{"formula": "SiHMe3 adsorbed on fluorinated monoclinic HfO2(001), with 7.6 bridging F per nm²", "case": "coverage 0.95 per nm², intact", "xc": "RPBE-D3//r2SCAN+rVV10", "remark": "not checked against measurements; one of several forms of this termination; the surface is metastable, as it has a lower form", "adsorption energy E_ads (negative = exothermic) [eV]": -0.76}
{"formula": "O3 on mixed F/NH-terminated β-Si3N4(0001), 6.0 F and 6.0 NH per nm²", "case": "coverage 0.67 per nm², intact", "xc": "HSE06-D3//r2SCAN+rVV10", "remark": "not checked against measurements; the gap nearly closes, so it's sensitive to the cell and method", "adsorption energy E_ads (negative = exothermic) [eV]": -0.21}
{"formula": "HNEt2 adsorbed on α-cristobalite SiO2(101) with 4.9 single silanols per nm²", "case": "coverage 0.61 per nm², intact", "xc": "rev-vdW-DF2//r2SCAN+rVV10", "remark": "the same calculation in r2SCAN+rVV10 missed its lab check; at best metastable, as a reacted form is lower in r2SCAN+rVV10", "adsorption energy E_ads (negative = exothermic) [eV]": -0.93}
{"formula": "Cl adatom on Si-precovered tetragonal MoSi2(112) (Si termination plus 4.8 Si adatoms/nm²)", "case": "1.24 nm² cell", "xc": "RPBE//rev-vdW-DF2", "remark": "the same calculation in rev-vdW-DF2 missed its lab check on clean surfaces; an adsorbed state may be short-lived", "E_ads (negative if bound) [eV]": -3.32, "coverage-induced change in adsorption energy from the clean surface (positive if weaker) [eV]": 0.13}